Calculated properties

## Na4MoWO8 (sodium molybdenum tungsten oxide) (space group F-43m, cubic), -1.2% uniaxial deformation along [110]
MACE-MPA-0 (machine-learned potential) results
volume: 14.1 Å^3/atom